According to r²SCAN, the (1-10) facet of Ag5Al4 (P-1) has a surface formation energy of 0.97 J/m2.
According to LDA, the (100) facet of Ti3Ge (I-4) has a surface formation energy of 2.18 J/m2.
At the r²SCAN level, the (001) surface of inverse spinel MgGa2O4 (Imma) shows a surface formation energy of 1.49 J/m2.
At the r²SCAN level, the (111) facet of Nd3Si6N11 (P4bm) shows a surface formation energy of 1.87 J/m2.
At the r2SCAN+rVV10 level, the (101) facet of orthorhombic PtSi (Pnma) shows a surface formation energy of 1.70 J/m2.
At the r²SCAN level, the (21-31) surface of Zr2Mn3Ni (R-3m) shows a surface formation energy of 2.08 J/m2.
At the r²SCAN level, the (11-23) surface of Nb2Co3Ga (P63/mmc) shows a surface formation energy of 2.58 J/m2.
According to r²SCAN, the (3-2-12) surface of Sr14Sn3As12 (R3) (remark: may be polar) has a surface formation energy of 0.70 J/m2.
According to r²SCAN, the (10-11) facet of Pd6S (P-31c) has a surface formation energy of 1.36 J/m2.
At the r²SCAN level, the (101) facet of NaTaN2 (I-42d) shows a surface formation energy of 1.86 J/m2.
At the GGA-PBEsol level, the (120) facet of Ti3P-type Ta3Ge shows a surface formation energy of 2.54 J/m2.
At the r²SCAN level, the (110) surface of ZrGe (Pnma) shows a surface formation energy of 1.49 J/m2.
At the r²SCAN level, the (010) surface of Cu2MgSnS4 (Pmn21) shows a surface formation energy of 0.23 J/m2.
At the r2SCAN+rVV10 level, the (131) surface of TiMo2C2 (C2/c) shows a surface formation energy of 2.31 J/m2.
According to r²SCAN, the (121) surface of YPd2Cu2Ag (Imm2) has a surface formation energy of 1.51 J/m2.
At the r2SCAN+rVV10 level, the (10-17) facet of Au2Sb3 (R-3m) (remark: perhaps lowered by a distortion) shows a surface formation energy of 0.70 J/m2.